[r2SCAN+rVV10] a single Hf adatom on bare GaN(10-10) (remark: this method missed its lab check on barriers; a lower site may have been missed; the adatom is metastable, as it's lower once it enters or rearranges the surface; it may sink or react before it hops; assumes that the spin changes freely along the path): surface migration energy by the hopping mechanism, easiest direction = 1.451 eV